DFT results

transition-state theory on optB88-vdW//r2SCAN+rVV10 gives the reaction Ru(C6H6)(chd·H)* + H2 → RuH(C6H6)(chd·H)* + H* (with that H on an atom that held the fragment) on product state of O-H* + Ru(C$_{6}$H$_{6}$)(chd) → O-Ru(C$_{6}$H$_{6}$)(chd·H)* on a-HfO$_{2}$ at 6.7 OH nm⁻² (A = 1.19 nm², P = 10 Pa) (remark: not checked against measurements; a barrierless path may exist; a lower path may exist; one patch of a glass that a learned potential made; the product can fall back, so it assumes a further step that takes 1 s; with estimated vibrations) a log10 of the net rate per site in s⁻¹ at 150 °C, ignoring competing reactions of -18.2, a log10 of the net rate per site in s⁻¹ at 250 °C, ignoring competing reactions of -16.7, a log10 of the net rate per site in s⁻¹ at 350 °C, ignoring competing reactions of -15.8 and a log10 of the net rate per site in s⁻¹ at 450 °C, ignoring competing reactions of -15.1.
ωB97M-V//r2SCAN+rVV10 predicts that the reaction MoH2(C5H5)* + H2 → MoH3(C5H5)* + H* (with that H on an atom that held the fragment) on amorphous Al2O3 with 7.2 OH per nm², carrying the product of O-H* + MoCp2H2 → O-MoH2(C5H5)* + CpH (1.11 nm² periodic slab model) (remark: not checked against measurements; one patch of a glass that a learned potential made; the slab has a lower form) has an activation energy E$_{a}$ referenced to the adsorbed state of 1.21 eV, a TS energy relative to separated reactants of 1.08 eV and a ΔE$_{r}$ for forming the adsorbed products from the non-interacting reactants of 0.40 eV.
r2SCAN+rVV10 predicts that the reaction MoCl5 → MoCl4* + Cl* (opening one of the surface's Si-Ge bonds) on OH/H-terminated Si$_{0.5}$Ge$_{0.5}$(100) (Si-OH and Ge-H on every dimer, alternating from side to side along the row) (1.22 nm² periodic slab model) (remark: one random arrangement of the alloy) has a Mo–Ge separation at the saddle point for the bond that forms of 3.03 Å, a Cl–Si separation at the saddle point for the bond that forms of 2.36 Å, a Mo–Cl separation at the saddle point for the bond that breaks of 2.62 Å, a Ge–Si separation at the saddle point for the bond that breaks of 3.10 Å and a lower bound for the imaginary normal-mode frequency of the first-order saddle point of 81 cm^-1.
optB88-vdW//r2SCAN+rVV10 predicts that the reaction O-H* + Ru(C6H6)(chd) → O-Ru(chd)(C6H6·H)* (Ru(C6H6)(chd) = (benzene)(1,3-cyclohexadiene)ruthenium) on TiN(111) + 1 ML O (next-layer N sites) + 1/3 ML H (on O) (0.93 nm² periodic slab model) (remark: r2SCAN+rVV10 missed its lab check on barriers) has an activation energy E$_{a}$ referenced to the adsorbed state of 1.90 eV and a TS energy relative to separated reactants of 0.85 eV.
transition-state theory on HSE06-D3(BJ)//r2SCAN+rVV10 gives the reaction O-H* + HfCl4 → O-HfCl3* + HCl at a full inhibitor layer of (dimethylamino)dimethyl(octyl)silane (bound by SiMe2(nOct)(NMe2) + H* → SiC10H23* + C2H7N; 2.8 per nm²) on a-SiO$_{2}$ with a surface OH coverage of 4.1 per nm² (A = 1.45 nm², P = 10 Pa) (remark: not checked against measurements; one patch of a glass that a learned potential made; the slab has a lower form; with estimated vibrations) an Arrhenius parameter E$_{a}$ for the rate constant from the adsorbed state at 250 °C of 2.25 eV, a log10 of the rate constant from the adsorbed state in s⁻¹ at 250 °C of -10.1, a log k$_{b}$ (base 10, backward reaction, s⁻¹) at 250 °C of 11.9 and a decadic logarithm of the reaction probability per incident molecule at 250 °C of -20.1.
transition-state theory on optB88-vdW//r2SCAN+rVV10 predicts that the reaction Si2Cl6 → Si(SiCl3)Cl2* + Cl* at a full inhibitor layer of butanethiol (bound by BuSH → C4H9S* + ½ H2; 6.1 per nm²) on clean W(110) (A = 1.48 nm², P = 10 Pa) (remark: not checked against measurements; from a constrained structure, not a true saddle; the inhibitors move aside, over an unknown barrier; with estimated vibrations) has an Arrhenius parameter E$_{a}$ for the rate constant from the adsorbed state at 400 °C of 3.26 eV, a log10 of the rate constant from the adsorbed state in s⁻¹ at 400 °C of -12.0 and a decadic logarithm of the reaction probability per incident molecule at 400 °C of -26.3.
transition-state theory on r2SCAN+rVV10 predicts that the reaction [C2H3O2]* + HfCpCl3 → Cl* + [C2H3O2]Hf(C5H5)Cl2* (HfCpCl3 = trichloro(cyclopentadienyl)hafnium) at a full inhibitor layer of acetic acid (bound by AcOH → C2H3O2* + ½ H2; 6.7 per nm²) on clean Cu(111) (A = 1.48 nm², P = 10 Pa) (remark: not checked against measurements; with estimated vibrations) has an Arrhenius parameter E$_{a}$ for the rate constant from the adsorbed state at 250 °C of 0.64 eV, a log₁₀ of the Arrhenius prefactor for the surface reaction starting from the adsorbed state, in s⁻¹, at 250 °C of 12.7, a log10 of the rate constant from the adsorbed state in s⁻¹ at 250 °C of 6.5, a log k$_{b}$ (base 10, backward reaction, s⁻¹) at 250 °C of 0.2 and a log10 of the site-normalised forward rate (s⁻¹) at 250 °C, reverse step neglected of -4.0.
transition-state theory on optB88-vdW//r2SCAN+rVV10 gives the reaction C6H5* + H2 → C6H6 + H* at a full inhibitor layer of C6H6 (bound by C6H6 → C6H5* + ½ H2; 2.6 per nm²) on bare Mo(110) (1.54 nm² cell, gas at 10 Pa) (remark: r2SCAN+rVV10 missed its lab check on layers' densities and losses; a lower path may exist; the loss may only thin the layer) a log10 of the net rate per site in s⁻¹ at 150 °C, ignoring competing reactions of -5.4, a log10 of the net rate per site in s⁻¹ at 250 °C, ignoring competing reactions of -3.0, a log10 of the net rate per site in s⁻¹ at 350 °C, ignoring competing reactions of -1.7 and a log10 of the net rate per site in s⁻¹ at 450 °C, ignoring competing reactions of -0.8.
r2SCAN+rVV10 predicts that the reaction HfCp2Me2 → C12H15Hf* + H* (by C-H scission; HfCp2Me2 = bis(cyclopentadienyl)dimethylhafnium) at a full inhibitor layer of aniline (bound by aniline → C6H6N* + ½ H2; 1.9 per nm²) on clean Ru(0001) (1.57 nm² periodic slab model) has an atoms-in-molecules (AIM) charge of the reacting Ru atom at the transition state of 0.06 e, an atoms-in-molecules (AIM) charge of the reacting C atom at the transition state of -0.26 e and an atoms-in-molecules (AIM) charge of the reacting H atom at the transition state of 0.00 e.
r2SCAN+rVV10 gives the reaction HfCl4 → HfCl3* + Cl* at a full inhibitor layer of 3-hexyne (bound by hexyne + H* → C6H11*; 2.8 per nm²) on Co native oxide surface model: wurtzite CoO(0001), 5.7 OH/nm², all bridging (1.40 nm² periodic slab model) (remark: not checked against measurements; the top may be a constrained point on the way into the layer; the top of the way in, as none of the reaction's own was located) a TS energy relative to separated reactants of 0.18 eV and an increase in TS energy caused by the inhibitor, relative to the uninhibited surface, each at its best site of 2.95 eV.
optB88-vdW//r2SCAN+rVV10 predicts that the reaction N-H* + Mn(iPr-amd)2 → N-Mn(iPr-amd)* + HiPr-amd (Mn(iPr-amd)2 = bis(N,N'-diisopropylacetamidinato)manganese) on a-Si$_{3}$N$_{4}$ surface bearing 4.3 NH$_{2}$ groups and 4.3 NH groups per nm² (2.33 nm² periodic slab model) (remark: not checked against measurements; its edge-sharing tetrahedra may be unusually reactive; one patch of a glass that a learned potential made; the slab has a lower form) has a ΔE$_{r}$ for forming the adsorbed products from the non-interacting reactants of -1.51 eV, a ΔE$_{rxn}$ (separated reactants → separated products) of -0.05 eV, a ΔE, separated reactants → separated products, annealed surface of -0.15 eV and a desorption energy E$_{des}$ of the gas-phase product of 1.46 eV.
HSE06-D3(BJ)//r2SCAN+rVV10 predicts that the reaction [C4H9S]* + Ru(tmm)(CO)3 → [C4H9S]Ru(tmm)(CO)2* + CO (Ru(tmm)(CO)3 = tricarbonyl(trimethylenemethane)ruthenium) at a full inhibitor layer of butanethiol (bound by BuSH + OH* → C4H9S* + H2O; 4.1 per nm²) on amorphous MoO$_{3}$ with an OH density of 4.1 nm⁻², as a model of native Mo oxide (1.46 nm² periodic slab model) (remark: not checked against measurements; its electronic state is in doubt; one patch of a glass that a learned potential made) has a ΔE$_{r}$ for forming the adsorbed products from the non-interacting reactants of 1.13 eV and a ΔE$_{rxn}$ (separated reactants → separated products) of 1.29 eV.
ωB97M-V//r2SCAN+rVV10 gives the reaction MoO2Cl2 → MoO2Cl* + Cl* on hydroxylated (0001) face of hexagonal La$_{2}$O$_{3}$ at an areal OH density of 10.0 nm⁻² (1.20 nm² periodic slab model) (remark: r2SCAN+rVV10 missed its lab check on barriers; a higher saddle may lie on the way; an unconfirmed saddle; other bonds change too; the slab has a lower form; the surface has many forms, and lower ones may exist) a TS energy relative to separated reactants of -2.97 eV.